{"compound": "HfZrO4", "space_group": "I-4m2", "method": "HSE06@PBE", "calculated band gap [eV]": 6.1}
{"compound": "YTaO4", "space_group": "P-4m2", "system": "at 4.5 GPa", "method": "PBE", "calculated band gap [eV]": 2.4, "experiment": "YTaO4 (phase not stated) at ambient pressure: optical gap 5.0 eV (luminescence excitation spectrum)"}